{"formula": "wurtzite gallium arsenide", "xc": "DFT (LDA)", "elastic Debye temperature θD [K]": 337.3, "measured": "GaAs (zincblende, F-43m): Debye temperature = 355 K"}
{"formula": "Ruddlesden–Popper Ba₃O₇Sn₂", "xc": "MACE-MPA-0 (machine-learned potential)", "elastic Debye temperature θD [K]": 400.0}